With DFT-PBEsol, we obtain for Ni2Cd3 (P-3m1) (on the lattice of Pd2Cd3) (remark: without LO-TO splitting) a highest zone-center phonon of 168 cm⁻¹. With DFT (LDA), we obtain for SrClI (P3m1) a lowest optical phonon at the zone centre (negative if imaginary) of 99.27 cm⁻¹. Calculations on Ag₅F₄Br (I4/m) with DFT-PBEsol yield a density of states within about 0.4 eV of the Fermi level of 0.274 states/eV per atom, an elastic constant C11 of 91.60 GPa, an elastic constant C12 of 82.89 GPa, an elastic constant C13 of 38.36 GPa, an elastic constant C33 of 84.00 GPa and an elastic constant C44 of -12.57 GPa. Calculations on the Y-Pt-Au compound Y₂PtAu (Amm2) (in the unit cell of Y₂PtCu) with BEEF-vdW yield a density of states within about 0.2 eV of the Fermi level of 0.628 states/eV per atom and a mean Fermi velocity of 4.393 10⁵ m/s. With SevenNet-l3i5 (machine-learned potential), we obtain for Ge₆Se₂Te₃S (C2) a volume of 26.3 Å³ per atom. Calculations on the Cd-La-Zn-In compound CdLaZnIn₂ (I4mm) with hybrid DFT (HSE06) yield a formation energy of -0.45 eV per atom. With vdW-DF3-opt2, we obtain for the Ca-La-Zn compound CaLaZn (Cm) a density of states within about 0.4 eV of the Fermi level of 1.036 states/eV per atom. Calculations on NbN (niobium nitride) (I4₁md) (+2.4% equibiaxial strain in (001)) with DFT-PBEsol yield a lowest optical phonon at the zone centre (negative if imaginary) of 212.8 cm⁻¹. With DFT-PBEsol, we obtain for HfTaNbC₂ (hafnium tantalum niobium carbide) (Imm2) (+2% equibiaxial strain in (001)) (remark: without LO-TO splitting) a highest zone-center phonon of 645 cm⁻¹. Calculations on AgMg2GaS4 (I-42m) with DFT-PBEsol yield a volume of 21.7 Å³ per atom. With rVV10, we obtain for WZrS₂Se₂ (P3m1) a lowest optical phonon at the zone centre (negative if imaginary) of 19.67 cm⁻¹. Calculations on Ta2VN3 (P63/mmc) with DFT-PBEsol yield a phonon-limited resistivity at 300 K of 41.4 μΩ cm.